{"formula": "silanol-terminated SiO2 (α-cristobalite, (101) face) with 4.9 single ≡Si–OH sites per nm²", "case": "Si atom (in C3H9O4Si; bonded to H and 2 O, and to O of the surface) of the adsorbed product of the step O-SiHMe(OEt)* + O3 → O-SiH(OEt)(OOOMe)* (earlier: SiHMe(OEt)2 binds at O-H and loses OEt as EtOH), adsorbed at an areal density of 0.61/nm²", "xc": "HSE06 ΔSCF on r2SCAN+rVV10 geometries", "remark": "its lab check passed, but had no case like this; the product may have lower forms", "Si 2p3/2 binding energy (referenced to the vacuum level of the adsorbate-free surface, calibrated to one measured line) [eV]": 108.14, "Si 2p3/2 CLS relative to the substrate component [eV]": -0.55}